Computed values

KTO (KTaO₃) [R3̄]
functional: PBE0@PBE
calculated band gap: 7.12 eV
experiment: KTaO3 (Pm-3m): band gap = 3.6 eV (n-type)